Simulation summary

compound & system & method & remark & result \\
\hline
the aqueous cleavage of the Si-H bond of Si(SiH3)2(OH)-H (a cluster model of silicon) by HF with H3O⁺ & 3 further explicit waters, etchant at 1 mol/L, its parts already together, associative path & LC-ωPBE-D3(BJ)/SMD//B3LYP-D4 & this method missed its lab check; the change with temperature is unreliable & log10 of the Eyring rate per bond in s⁻¹ (80 °C, 1 mol/L of preassociated etchant) 1.0 \\
aqueous oxidation of the Si-H bond of Si-H at a corner of a ten-atom cage cut from silicon and capped with H, as on a (111) face (a cluster model of silicon) by H2O2 with HF & 3 further explicit waters, etchant at 1 mol/L, its parts already together, one-step oxidation & PBE0-D3(BJ)/SMD//B3LYP-D4 & this method missed its lab check; the change with temperature is unreliable & log10 of the Eyring rate per bond in s⁻¹ (80 °C, 1 mol/L of preassociated etchant) -8.1 \\
oxidation of the Ge–Si bond in the SiGe cluster model Ge(OH)F$_{2}$-SiH$_{3}$ by H$_{2}$O$_{2}$ in aqueous solution & 3 further explicit waters, etchant at 1 mol/L, multistep oxidation & PBE0-D3(BJ)/SMD//B3LYP-D4 & this method missed its lab check; the change with temperature is unreliable; ωB97M-V's barriers for Ge and SiGe are far above those from measured etch rates & log10 of the Eyring rate per bond in s⁻¹ (80 °C, 1 mol/L of etchant) 3.0 \\
aqueous reaction of HF with SiF$_{3}$–NHSiH$_{3}$ (a molecular model of silicon nitride) to cleave the Si–N linkage & 4 further explicit waters, etchant at 1 mol/L, associative path & LC-ωPBE-D3(BJ)/SMD//B3LYP-D4 & this method missed its lab check; the change with temperature is unreliable; ωB97M-V's Si-N barriers are far below those from measured etch rates & log10 of the Eyring rate per bond in s⁻¹ (80 °C, 1 mol/L of etchant) 5.7 \\
rupture of the B–O bond of B(OH)$_{2}$-OSi(OH)$_{3}$ (a molecular model of borosilicate glass) by the HF$_{2}$⁻ anion in water & 1 further explicit water, etchant at 1 mol/L, associative path & ωB97M-V/C-PCM//B3LYP-D4 & this method missed its lab check; the change with temperature is unreliable; with so few waters the barrier may be far off & log10 of the Eyring rate per bond in s⁻¹ (80 °C, 1 mol/L of etchant) 4.9 \\
the aqueous cleavage of the Sn-O bond of Sn(CH3)(OH)2-OSn(OH)2CH3 (a cluster model of a tin-oxo resist) by HF & 3 further explicit waters, etchant at 1 mol/L, a path on which the metal first binds the new group & LC-ωPBE-D3(BJ)/SMD//B3LYP-D4 & this method missed its lab check; the change with temperature is unreliable; the metal has fewer neighbors than in many solids, so may react far more easily than its film; the metal may hold too few waters; ωB97M-V's barriers on metals are below measured ones; forms with a further bridge, which can be much lower, were left out & log10 of the Eyring rate per bond in s⁻¹ (80 °C, 1 mol/L of etchant) 8.9 \\
OH⁻ attack in aqueous solution that breaks the Si–Si bond of Si(OH)-Si at a (111)-type corner of a ten-atom silicon cage passivated with hydrogen & 3 further explicit waters, etchant at 1 mol/L, associative path & ωB97M-V/C-PCM//B3LYP-D4 & this method missed its lab check; the change with temperature is unreliable & log10 of the Eyring rate per bond in s⁻¹ (80 °C, 1 mol/L of etchant) 4.1 \\
the aqueous cleavage of the Al-O bond of Al(OH)2(H2O)-OSi(OH)3 (a cluster model of a silicate of Al) by HF with H3O⁺ & 3 further explicit waters, etchant at 1 mol/L, its parts already together, a path on which the metal first binds the new group & ωB97M-V/C-PCM//B3LYP-D4 & this method missed its lab check; the metal has fewer neighbors than in many solids, so may react far more easily than its film; the metal may hold too few waters; ωB97M-V's barriers on metals are below measured ones; forms with a further bridge, which can be much lower, were left out & log10 of the Eyring rate per bond in s⁻¹ (25 °C, 1 mol/L of preassociated etchant) -1.7 \\
oxidation of the Ge–Si bond in the SiGe cluster model Ge(SiH$_{3}$)(OH)$_{2}$-SiH$_{3}$ by H$_{2}$O$_{2}$ in aqueous solution & 1 further explicit water, etchant at 1 mol/L, multistep oxidation & DLPNO-CCSD(T)/CBS//B3LYP-D4 plus ωB97M-V/SMD solvation & this method missed its lab check; the change with temperature is unreliable; ωB97M-V's barriers for Ge and SiGe are far above those from measured etch rates & log10 of the Eyring rate per bond in s⁻¹ (80 °C, 1 mol/L of etchant) -3.8 \\
aqueous-phase scission of the hafnium–oxygen bond in Hf(OH)$_{3}$-OHf(OH)$_{3}$ (a molecular model for HfO$_{2}$) by the F⁻ ion & 4 further explicit waters, etchant at 1 mol/L, a path on which the metal first binds the new group & r2SCAN-D4/SMD//B3LYP-D4 & this method missed its lab check; the change with temperature is unreliable; the metal has fewer neighbors than in many solids, so may react far more easily than its film; the metal may hold too few waters; ωB97M-V's barriers on metals are below measured ones; forms with a further bridge, which can be much lower, were left out & log10 of the Eyring rate per bond in s⁻¹ (80 °C, 1 mol/L of etchant) 5.1 \\
reaction of HF$_{2}$⁻ with the SiGe oxide model cluster Ge(OH)$_{3}$-OSiH$_{3}$ in water that breaks the Ge–O bond & 4 further explicit waters, etchant at 1 mol/L, associative path & LC-ωPBE-D3(BJ)/SMD//B3LYP-D4 & this method missed its lab check; the change with temperature is unreliable & log10 of the Eyring rate per bond in s⁻¹ (80 °C, 1 mol/L of etchant) 4.8 \\
reaction in water of the OH⁻ anion with the silicon nitride model compound Si(OH)$_{3}$-NHSiH$_{3}$ to break the Si–N bond & 6 further explicit waters, etchant at 1 mol/L, associative path & r2SCAN-D4/SMD//B3LYP-D4 & this method missed its lab check; the change with temperature is unreliable; ωB97M-V's Si-N barriers are far below those from measured etch rates & log10 of the Eyring rate per bond in s⁻¹ (80 °C, 1 mol/L of etchant) 3.4 \\
acid hydrolysis of the Cd–S bond in the CdS cluster model Cd(OH)(H$_{2}$O)$_{2}$-SH by aqueous H$_{3}$O⁺ & 3 further explicit waters, etchant at 1 mol/L, hydrolysis & PBE0-D3(BJ)/SMD//B3LYP-D4 & this method missed its lab check; the change with temperature is unreliable; the metal has fewer neighbors than in many solids, so may react far more easily than its film; the metal may hold too few waters; ωB97M-V's barriers on metals are below measured ones & log10 of the Eyring rate per bond in s⁻¹ (80 °C, 1 mol/L of etchant) 4.4; log10 of the Eyring rate per bond in s⁻¹ (160 °C, 1 mol/L of etchant) 6.0 \\
Si–Si bond rupture in aqueous medium with OH⁻ as the etching species (silicon represented by the cluster SiH(SiH$_{3}$)$_{2}$–SiH$_{3}$) & 6 further explicit waters, etchant at 1 mol/L, associative path & LC-ωPBE-D3(BJ)/SMD//B3LYP-D4 & this method missed its lab check; the change with temperature is unreliable & log10 of the Eyring rate per bond in s⁻¹ (80 °C, 1 mol/L of etchant) 0.0 \\
the aqueous cleavage of the Si-C bond of SiF3-C≡CH (a cluster model of a low-k film, as made or after a plasma) by acid hydrolysis with H3O⁺ & 3 further explicit waters, etchant at 1 mol/L, associative path & r2SCAN-D4/SMD//B3LYP-D4 & this method missed its lab check; the change with temperature is unreliable; probably too high, as the hydronium must stay beside the bond & log10 of the Eyring rate per bond in s⁻¹ (80 °C, 1 mol/L of etchant) -4.3; log10 of the Eyring rate per bond in s⁻¹ (160 °C, 1 mol/L of etchant) -3.0 \\
acid-mediated (H$_{3}$O⁺) hydrolytic rupture of the Ge–O bond in the oxidized-SiGe model compound Ge(OH)$_{3}$-OSiH$_{3}$ in water & 6 further explicit waters, etchant at 1 mol/L, associative path & PBE0-D3(BJ)/SMD//B3LYP-D4 & this method missed its lab check; the change with temperature is unreliable; probably too high, as the hydronium must stay beside the bond & log10 of the Eyring rate per bond in s⁻¹ (80 °C, 1 mol/L of etchant) 3.9; log10 of the Eyring rate per bond in s⁻¹ (160 °C, 1 mol/L of etchant) 3.5 \\
cleavage of the Si–O bond by HF in water for the SiF$_{3}$-OSiH$_{3}$ cluster model of SiO$_{2}$ & 4 further explicit waters, etchant at 1 mol/L, associative path & DLPNO-CCSD(T)/CBS//B3LYP-D4 plus ωB97M-V/SMD solvation & this method missed its lab check; the change with temperature is unreliable & log10 of the Eyring rate per bond in s⁻¹ (80 °C, 1 mol/L of etchant) 7.0 \\
aqueous cleavage of the Si-H bond of SiH(NH2)2-H (a cluster model of hydrogen-rich nitride or polysilazane) by F⁻ & 3 further explicit waters, etchant at 1 mol/L, associative path & r2SCAN-D4/SMD//B3LYP-D4 & this method missed its lab check; the change with temperature is unreliable & log10 of the Eyring rate per bond in s⁻¹ (80 °C, 1 mol/L of etchant) 0.9 \\
aqueous oxidation of the Si-H bond of Si(OH)-H on an edge of a ten-atom cage cut from silicon and capped with H, as on a (100) face (a cluster model of silicon) by H2O2 with F⁻ & 3 further explicit waters, etchant at 1 mol/L, its parts already together, multistep oxidation & r2SCAN-D4/SMD//B3LYP-D4 & this method missed its lab check; the change with temperature is unreliable & log10 of the Eyring rate per bond in s⁻¹ (80 °C, 1 mol/L of preassociated etchant) 4.6 \\
Ge–N bond-breaking step in wet etching of surface-oxidized germanium nitride by aqueous H$_{2}$O$_{2}$ (GeF$_{3}$-NH$_{2}$ cluster, no O–O scission) & 3 further explicit waters, etchant at 1 mol/L, associative path & PBE0-D3(BJ)/SMD//B3LYP-D4 & this method missed its lab check; the change with temperature is unreliable & log10 of the Eyring rate per bond in s⁻¹ (80 °C, 1 mol/L of etchant) 0.8 \\
Hf–N bond cleavage in HfF$_{3}$-NH$_{2}$ (a cluster model of an oxidized hafnium nitride surface) by HCl in aqueous solution & 3 further explicit waters, etchant at 1 mol/L, its parts already together, a path on which the metal first binds the new group & LC-ωPBE-D3(BJ)/SMD//B3LYP-D4 & this method missed its lab check; the change with temperature is unreliable; the metal has fewer neighbors than in many solids, so may react far more easily than its film; the metal may hold too few waters; ωB97M-V's barriers on metals are below measured ones & log10 of the Eyring rate per bond in s⁻¹ (80 °C, 1 mol/L of preassociated etchant) 5.7 \\
SiH(OSiH$_{3}$)$_{2}$-SiH$_{3}$ as a cluster model of native oxide on Si, Si-Si bond oxidized by H$_{2}$O$_{2}$(aq) with HCl(aq) & 3 further explicit waters, etchant at 1 mol/L, its parts already together, one-step oxidation & ωB97M-V/C-PCM//B3LYP-D4 & this method missed its lab check; the change with temperature is unreliable & log10 of the Eyring rate per bond in s⁻¹ (80 °C, 1 mol/L of preassociated etchant) -6.8 \\
aqueous cleavage of the Sn-O bond of Sn(CH3)2(OH)-OSn(OH)2CH3 (a cluster model of a tin-oxo resist) by water & 3 further explicit waters, in pure water, hydrolysis & PBE0-D3(BJ)/SMD//B3LYP-D4 & this method missed its lab check; the change with temperature is unreliable; rough, as its top isn't a saddle; the metal has fewer neighbors than in many solids, so may react far more easily than its film; the metal may hold too few waters; ωB97M-V's barriers on metals are below measured ones; forms with a further bridge, which can be much lower, were left out & log10 of the Eyring rate per bond in s⁻¹ (80 °C, in pure water) 8.6; log10 of the Eyring rate per bond in s⁻¹ (160 °C, in pure water) 7.8 \\
the aqueous oxidation of the Si-H bond of SiH(SiH3)2-H (a cluster model of silicon) by HO2⁻ & 4 further explicit waters, etchant at 1 mol/L, multistep oxidation & DLPNO-CCSD(T)/CBS//B3LYP-D4 plus ωB97M-V/SMD solvation & this method missed its lab check; the change with temperature is unreliable & log10 of the Eyring rate per bond in s⁻¹ (80 °C, 1 mol/L of etchant) 1.0 \\